Calculated properties

interstitial O in amorphous InGaZnO4 of low density (5.24 g/cm³), at a site where it rests at charge 0 as a peroxide ion, with O bonded to Ga at 1.99 Å, In at 2.21 Å, and O bonded to Zn at 2.07 Å, In at 2.25 Å, Zn at 2.29 Å, Fermi level at the conduction band minimum, against ½O2 by HSE06 (remark: a learned potential made the glass; not checked against measurements, and a related check on crystals missed; a single hole may be bound too weakly; one site in one model; a lower form of another sort isn't counted) => formation energy of the defect in the -1 charge state 0.48 eV
extra H atom at an interstitial site near the amorphous Al2O3/amorphous InGa3Zn2O8 interface, 0.6 Å into the amorphous InGa3Zn2O8 from interface 1, bonded to 1 O at charge +1, bonded to 1 Ga + 1 Zn at charge -1, Fermi level at the VBM of amorphous InGa3Zn2O8, against H2 molecules by HSE06 (remark: one site in one model; not checked against measurements) => formation energy, charge state +1 -3.79 eV
surface-bound CNH2 on (210)-oriented TiSi (silicon termination, axial lengths b < c < a) by optB88-vdW//rev-vdW-DF2 (remark: the same calculation in rev-vdW-DF2 missed its lab check) => formation energy (gas-phase references: CH4, NH3, H2) 1.22 eV
Mo((CH3)3CN)2(NH) adsorbed on Mo/N-terminated β-Mo2N(001) by optB88-vdW//rev-vdW-DF2 (remark: the same calculation in rev-vdW-DF2 missed its lab check) => formation energy taking Mo(s), CH4(g), NH3(g) and H2(g) as the reference states 2.42 eV
CH3N(C)CH3 on Co(0001) by r²SCAN+rVV10//rev-vdW-DF2 (remark: the same calculation in rev-vdW-DF2 missed its lab check) => formation energy (gas-phase references: CH4, NH3, H2) 3.01 eV
nitrogen incorporated in place of oxygen in an amorphous In-Ga-O network (In-to-Ga ratio of 1 to 1), at an O site originally bonded to Ga at 1.89 Å, Ga at 1.92 Å, In at 2.16 Å, Ga at 2.20 Å, Fermi level at the conduction band minimum, against ½N2 and ½O2 by HSE06 (remark: a learned potential made the glass; not checked against measurements, and a related check on crystals missed; one site in one model; includes a lasting rearrangement of the glass) => formation energy of the defect in the +1 charge state 5.73 eV
CH2N adsorbed on Si-terminated HfSi(210) (axes b < c < a) by rev-vdW-DF2 (remark: this method missed its lab check) => formation energy (gas-phase references: CH4, NH3, H2) 0.55 eV
Mo(C2H5)F2 on Mo(110) by optB88-vdW//rev-vdW-DF2 (remark: the same calculation in rev-vdW-DF2 missed its lab check) => formation energy taking Mo(s), CH4(g), HF(g) and H2(g) as the reference states -1.03 eV